{"compound": "Cr3Si-type Nb3Sb", "method": "r²SCAN", "energy of formation [eV/atom]": -0.4}
{"compound": "Hf9N8Te8", "space_group": "R-3m, No. 166", "method": "r²SCAN", "energy of formation [eV/atom]": -1.4}
{"compound": "CsTiTa2S6", "space_group": "P-62m, No. 189", "method": "r²SCAN", "density [g/cm³]": 4.63, "energy above competing phases [meV/atom]": 48, "cohesive energy [eV/atom]": 5.33, "states at Fermi level [per eV per atom]": 0.41}
{"compound": "SrCaCu4", "space_group": "Immm, No. 71", "system": "(011) surface plane", "method": "r²SCAN", "surface energy [J/m2]": 0.8}
{"compound": "Sc2TeO6 (scandium tellurate)", "space_group": "P321, No. 150", "method": "r²SCAN+rVV10", "density-of-states mass of the electrons [mₑ]": 0.97, "density-of-states mass of the holes [mₑ]": 12.03, "electrons' least distance to the next band, among the states near their edge [eV]": 0.32, "electron mass in the lightest direction [mₑ]": 0.82, "electron mass in the heaviest direction [mₑ]": 1.49, "distance from the electrons' edge to the other spin's [eV]": 0.00}
{"compound": "GeSiP2", "space_group": "R3m, No. 160", "method": "r²SCAN", "calculated least direct gap [eV]": 2.22}
{"compound": "Mg3AsN", "space_group": "P6_3/mmc, No. 194", "method": "r²SCAN+rVV10", "density [g/cm³]": 3.56, "energy above competing phases [meV/atom]": 46, "cohesive energy [eV/atom]": 3.53}
{"compound": "Gd12Ga4O23", "space_group": "Pm, No. 6", "system": "neutral Ga monovacancy (V_Ga)", "method": "r²SCAN", "change of the net moment by a vacancy [μB]": 1}
{"compound": "Ti12SiN16", "space_group": "I-43m", "method": "r²SCAN", "bulk modulus [GPa]": 261}
{"compound": "Sn2PBr", "space_group": "R-3m, No. 166", "system": "(0001) surface plane", "method": "r²SCAN+rVV10", "ionization energy [eV]": 5.1}
{"compound": "double perovskite Sr2LuNbO6", "method": "G0W0@r²SCAN (with r²SCAN's spin-orbit coupling added)", "calculated least direct gap by G0W0 with spin-orbit coupling [eV]": 5.21, "calculated excess of the least direct gap over the band gap by G0W0 with spin-orbit coupling [eV]": 0.10}
{"compound": "Zn5InTe6", "space_group": "R3m, No. 160", "method": "r²SCAN", "volume [Å³/atom]": 29}
{"compound": "Ti2BiO", "space_group": "Cmmm, No. 65", "method": "r²SCAN", "net moment [μB/atom]": 0.0}
{"compound": "MgSi2O5", "space_group": "Pbcn, No. 60", "system": "(001) surface plane", "method": "r²SCAN", "remark": "may be polar", "surface energy [J/m2]": 3.7}
{"compound": "Ti2RuIr2GeSi", "space_group": "I2_12_12_1, No. 24", "system": "(103) surface plane", "method": "r²SCAN", "remark": "may be polar", "surface energy [J/m2]": 2.3}
{"compound": "SrTi3O7", "space_group": "P21/m", "method": "r²SCAN", "density [g/cm³]": 4.25, "energy above competing phases [meV/atom]": 4, "cohesive energy [eV/atom]": 6.63}
{"compound": "ScMnCo2", "space_group": "Fm-3m, No. 225", "method": "r²SCAN", "net moment [μB/atom]": 1.1}
{"compound": "Dy2O3", "space_group": "P-3m1", "method": "HSE", "remark": "4f levels left out", "calculated least direct gap [eV]": 6.03, "expt.": "Dy2O3 (Ia-3): band gap 4.9 eV"}
{"compound": "ZnBe4Se5", "space_group": "I-4, No. 82", "system": "(312) surface plane", "method": "r²SCAN", "surface energy [J/m2]": 0.5}
{"compound": "TiNi12Zn3", "space_group": "Im-3m", "system": "(100) surface", "method": "r²SCAN", "surface energy [J/m2]": 2.3}
{"compound": "Pb2MgSe3", "space_group": "P-3m1, No. 164", "method": "HSE", "calculated band gap [eV]": 0.8}
{"compound": "Zn4PS2I", "space_group": "I-4", "method": "HSE", "calculated least direct gap [eV]": 2.70, "density [g/cm³]": 4.43}
{"compound": "Na4GeTe4", "space_group": "P-42_1c, No. 114", "method": "r²SCAN+rVV10", "volume [Å³/atom]": 32}
{"compound": "GeAs2O7", "space_group": "R-3c, No. 167", "method": "r²SCAN+rVV10", "density [g/cm³]": 4.15, "energy above competing phases [meV/atom]": 19, "cohesive energy [eV/atom]": 4.45}